Simulation summary

formula & symmetry & system & theory & surface energy [J/m2] \\
\hline
TbB6 & Pm-3m & (110) surface, ending in half a plane of TbB2 over 2 B & r2SCAN & 1.70 \\
HoCuS2 & Pnma & (100) surface, ending in CuS over Ho & r2SCAN & 0.66 \\